First-principles data

Crystal	Symmetry	System	Theory	Remark	Result
Ga2Al2NP3	P3m1	neutral N_Al (next to 4 P), 32 atoms per supercell	DFT-r2SCAN	doubtful	M_tot per cell 0.124 Bohr magnetons; maximum spin magnetic moment on a single atom 0.016 Bohr magnetons
NbIr7	Fm-3m	neutral V_Ir (next to 10 Ir and 2 Nb), 32 atoms per supercell	MGGAC	-	N(E) within ~0.4 eV of EF 0.754 states/eV per atom
Hf6AuAs2(10-10) slab	P-62m	slab thickness = 12.8 Å	SOGGA	-	N(E) within ~0.2 eV of EF 0.935 states/eV per atom
Ba2SeH2	P-3m1	(10-11) surface, 17.3 Å film	DFT-r2SCAN	-	surface energy 0.7 J/m^2